Simulation summary

BiScO4 (space group I41md) by DFT-HSE06 -> computed band gap Eg 1.52 eV
In2Te (space group P-3m1) by DFT-HSE06 -> computed band gap Eg 0.00 eV